DFT results

According to PET-MAD-S 1.6 (machine-learned potential), Mg6SeTe5 (P-3m1) has a lowest optical phonon at the zone centre (negative if imaginary) of 39.27 cm⁻¹.
According to DFT-PBE, NbTaK2O6 (P4/mmm) ((110) biaxial strain, ε = -0.5%) has a computed smallest direct gap of 2.027 eV.
At the DFT-PBEsol level, TaTiSiGe (Pmm2) (ε_[010] = -1%, uniaxial) shows a computed band gap of 0.0 eV.
According to PBE+D3(BJ), CdCl2 (R-3m) (+2% uniaxial strain along [11-20]) has a lattice constant c of 17.35 Å, a density of 4.032 g/cm³, a mean distance to the nearest neighbour of 2.639 Å, a shortest distance from Cl to its first shell of neighbours of 2.639 Å, a longest distance from Cl to its first shell of neighbours of 2.671 Å and a mean transverse strain of -0.671 %. Measurements on unstrained CdCl2 (R-3m) find a density of 4.047 g/cm³ (298 K, specific gravity). Measurements on unstrained CdCl2 (hexagonal, R-3m) find a = 3.854, c = 17.46 Å.
According to DFT-PBEsol, ZrNb3Si2Ge2 (Pmm2) (at 12 GPa) has a density of states within about 0.2 eV of the Fermi level of 0.487 states/eV per atom.
At the WC level, HfZrO4 (Cmmm) (remark: doubtful: it includes the strain energy of another functional's geometry) shows an energy relative to the Pmmn structure of 33.78 meV/atom.
At the DFT-HSE06 level, HfZr2TiSe8 (P-4m2) shows a computed smallest direct gap of 0.922 eV.
According to DFT-PBE, Ge3Si3N8 (Pm) (+2% uniaxial strain along [001], other dimensions held) has a mean distance to the nearest neighbour of 1.791 Å, a shortest distance from N to its first shell of neighbours of 1.758 Å and a longest distance from N to its first shell of neighbours of 1.887 Å.
According to PBE+D3(BJ), NbWS3Se (P3m1) has a density of 6.724 g/cm³, a mean distance to the nearest neighbour of 2.456 Å, a lattice constant a of 3.251 Å, a lattice constant c of 12.20 Å and a mean distance from the Nb site to its 6 nearest neighbours of 2.508 Å.
At the DFT-PBEsol level, Cr2SeTe (Amm2) ((100) biaxial strain, ε = -2.25%) shows a volume of 19 Å³/atom.
According to SevenNet-0 (machine-learned potential), TiSiO4 (titanium orthosilicate) (C2221) has a shear modulus (Hill average) of 22.09 GPa, a Young's modulus (Hill average) of 44.25 GPa, a Poisson's ratio (Hill average) of 0.002, a longitudinal speed of sound in a polycrystal of 4.717 km/s, a transverse speed of sound in a polycrystal of 3.333 km/s and an elastic Debye temperature of 399.9 K.
According to DFT-PBE, TiSnBa2O6 (P4/mmm) (starting symmetry: Pmmm) has a density of 6.495 g/cm³, a mean distance to the nearest neighbour of 2.183 Å, a lattice constant a of 4.102 Å, a lattice constant c of 8.163 Å and a shortest distance from Sn to another atom of 2.051 Å.